Simulation summary

Formula; Space group; Theory; Result
In4GaBN6; P3; SevenNet-l3i5+D3(BJ) (machine-learned potential); frequency of the lowest Γ-point optical mode (negative values denote imaginary frequencies) 104.2 cm^-1
Mg2NiGa3; R-3m; DFT-HSE06; calculated VBM–CBM gap 0.00 eV